{"formula": "rhombohedral TiMgN2", "sg": "R-3m", "xc": "r²SCAN", "volume [Å³ per atom]": 9.8}
{"formula": "hexagonal OsCr2CsO6", "sg": "P6322", "xc": "r2SCAN+U", "volume [Å³ per atom]": 16.5}